Computed values

Ni3Ru (R-3m) by LDA (remark: doubtful: it includes the strain energy of another functional's geometry) → formation energy 0.16 eV per atom
N5Nb3Ru2 (R-3m) by PBE → formation energy -0.33 eV per atom
AlInN5Sc3 (Imm2) by PET-OMat-S (machine-learned potential) → formation energy -1.29 eV per atom
Sn2SiGeO8 (Pmmm) by r²SCAN → formation energy -1.97 eV per atom
Fe2Tl (Cmmm) by PET-OMat-S (machine-learned potential) (remark: not the ground state) → formation energy 0.56 eV per atom
AsSbSeTe2 (P21/m) by PET-OMAD-S+D3(BJ) (machine-learned potential) → formation energy -0.12 eV per atom
Se8SiSn3 (Immm) by LDA (remark: doubtful: it includes the strain energy of another functional's geometry) → formation energy -0.08 eV per atom
Cd2HgTe4Zn (Cm) by LDA (remark: doubtful: it includes the strain energy of another functional's geometry) → formation energy -0.15 eV per atom
Pb7C (Amm2) by MACE-MPA-0 (machine-learned potential) (remark: doubtful: it relaxed to a cell whose proportions differ from the given one's by over 8%) → formation energy 0.52 eV per atom
CuGaSeTe (P4/mmm) by MACE-MPA-0 (machine-learned potential) → formation energy -0.16 eV per atom
O6RuSnSr2 (I4/m) by PBEsol → formation energy -2.06 eV per atom
HfSi8TaTi6 (Pmm2) by r²SCAN → formation energy -0.47 eV per atom
AgPtTa3W3 (Pmmm) by r²SCAN+SOC → formation energy 0.07 eV per atom
AlMg2O6Ta (Fm-3m) by AM05 → formation energy -2.51 eV per atom
AlIn2N5Y2 (R-3m) by PBEsol → formation energy -0.87 eV per atom
CoMnNi5Pt (Pmmm) by LDA (remark: doubtful: it includes the strain energy of another functional's geometry) → formation energy 0.01 eV per atom
Sr2HfRuO6 (C2/m) by PBEsol → formation energy -2.69 eV per atom
Ag2B2CY (I4/mmm) by PBEsol → formation energy -0.11 eV per atom
O6Sn2TiZr (Pmm2) by rVV10 (remark: doubtful: it includes the strain energy of another functional's geometry) → formation energy -2.58 eV per atom
CoRuV4 (P4/mmm) by r²SCAN (remark: doubtful: it includes the strain energy of another functional's geometry) → formation energy 0.39 eV per atom
CdMg3 (P63/mmc) by PET-MAD-S 1.6 (machine-learned potential) → formation energy -0.07 eV per atom [expt.: formation enthalpy = -22 kJ/mol for CdMg3, or -0.058 eV/atom (D019)]
TiVO4 (I-4m2), started as Pmn21 by LDA (remark: doubtful: it includes the strain energy of another functional's geometry) → formation energy -3.03 eV per atom
Cd3GeIn2O8 (Cm) by PBEsol → formation energy -1.37 eV per atom
In2SSe (R3m) by PET-MAD-S 1.6+D3(BJ) (machine-learned potential) → formation energy -0.71 eV per atom